ωB97M-V/C-PCM//B3LYP-D4 run on the aqueous cleavage of the Si-N bond of SiF3-NHSi(OH)3 (a cluster model of silicon nitride) by water (helped by H3PO4), 3 further explicit waters, etchant at 1 mol/L, a second alternative to the lowest path found, associative path (remark: this method missed its lab check; ωB97M-V's Si-N barriers are far below those from measured etch rates) finished: maximum Gibbs energy rise from the reactants or any minimum to a later transition state at 25 °C = 72.8 kJ mol⁻¹
r2SCAN meta-GGA run on Al substituting for Ni at the coincidence interface of Si-terminated NiSi2(111) with Ti-terminated TiN(111), one solute atom per 0.88 nm², matched at 7:12 surface cells, rotated by 10.9°, TiN strained by -2.8% and -2.8% (remark: not checked against measurements; an idealized interface, with no sites tried inside the TiN; the conductor would break within itself first) finished: E_seg,FS (substitutional site in bulk NiSi2, solute on the NiSi2 fracture surface, negative if favourable) = -0.88 eV
r2SCAN on HSE06 geometries run on ordered Hf0.5Zr0.5O2 in #7, F(O)–La(Zr) center, polar orthorhombic phase, Hf and Zr in alternate (001) planes, charge -1, spin 1/2, on the O site with 1 Hf and 2 Zr at a mean 2.11 Å, about C1 symmetry, nucleus: O with 2 Hf at 2.13 to 2.19 Å and 2 Zr at 2.14 to 2.17 Å, 2.17 Å from the atom with the most spin (remark: this charge is never the stable one) finished: ¹⁷O quadrupole coupling constant = -0.90 MHz, Voronoi spin population of the atom = 0.075 electrons
r2SCAN meta-GGA run on hexagonal MoC in #187, Ge diffusing by the vacancy mechanism, on C's site, paired with a vacancy of C, rich limits set by the pure elements or spontaneous vacancies, ignoring other compounds (remark: this method missed its lab check; diffusion in real samples may be far faster) finished: Ea for diffusion, equilibrium cv, Mo-rich = 4.33 eV, Ea for diffusion, equilibrium cv, C-rich = 4.76 eV
r2SCAN meta-GGA run on excess helium atom in a-W2N, mean over cells (remark: not checked against measurements; leaves out a cell with no converged saddle; a learned potential made the glass) finished: zero-point correction to the activation energy of permeation (from He gas) = 0.10 eV, ZPE correction to the diffusion activation energy = 0.01 eV
r2SCAN meta-GGA run on cubic GaAs in #216, nitrogen on the arsenic sublattice at the Ga-core 90° Shockley partial dislocation, Burgers vector 1/6⟨112⟩, line along ⟨110⟩, glide plane (111), core structure: glide set, with the double-period reconstruction, one defect per 16.0 Å of line finished: nearest-neighbor distance of N in bulk, q = 0 = 2.07 Å, Löwdin partial charge of N in the bulk for the 0 charge state = -0.71 e, relaxation volume Ω_rel in the bulk for charge state 0 = -29.3 Å^3
r2SCAN meta-GGA run on interstitial Ge atom in Si-rich hydrogenated amorphous silicon nitride (a-SiN:H) containing 13 at.% H, charge +2, mean over cells' lowest sites (remark: this method missed its lab check; the glass is a bond-switching model) finished: first-neighbour distance of the Ge atom = 1.83 Å
HISS run on α-quartz SiO2, B(i), net spin 1 μB at charge +2 and 0 μB at charge +1, in a metastable form at charge +2 (remark: one charge is never the lowest (negative U); such values missed their lab check) finished: emission bandwidth at 0 K for electron capture by a center of charge +2 = 0.80 eV
PBEsol on HSE06 geometries run on monoclinic ZrO2, La(Zr)–Ti(Zr) center, charge 0, spin 1/2, about C1 symmetry, nucleus: Zr with 7 O at 2.02 to 2.36 Å, 2.18 Å from the atom with the most spin (remark: a lower, rearranged state exists; the isotropic part is numerically unsure by about 3 MHz; the isotropic part lacks core polarization) finished: ⁹¹Zr Fermi contact term A_iso = 9.36 MHz
ωB97M-V/SMD//B3LYP-D4 run on aqueous-phase silicon–nitrogen bond hydrolysis assisted by H3PO4 in silicon nitride modeled as the Si(NHSiH3)(NH2)2-NH2 cluster, 3 further explicit waters, etchant at 1 mol/L, associative path (remark: this method missed its lab check) finished: ΔE(TS2, 2 H transfers) relative to separated reactants = -88.5 kJ mol⁻¹, electronic energy of INT3 (adduct) relative to the separated reactants = -149.5 kJ mol⁻¹
detailed balance with unit sticking on rev-vdW-DF2 run on CH3CHCH2 adsorbed on the Si-terminated Mo5Si3(110) surface (remark: this method missed its lab check on binding energies) finished: log10(kd/s⁻¹) for desorption at 200 °C = 3.6, log10(kd/s⁻¹) for desorption at 300 °C = 6.0, log10(kd/s⁻¹) for desorption at 400 °C = 7.7
r2SCAN on HSE06 geometries run on h-BN in P63/mmc, Mg on B's site next to O on N's site, at the measured lattice, charge -1, spin 1/2, about Cs symmetry, nucleus: N with 3 B at 1.43 to 1.45 Å, 4.11 Å from the atom with the most spin, mean of 2 alike (remark: in a test radical the isotropic part was over 25% off the all-electron value) finished: isotropic ¹⁴N hfcc = 0.69 MHz, axial part b of the ¹⁴N hyperfine interaction (A∥ = a_iso + 2b) = 0.13 MHz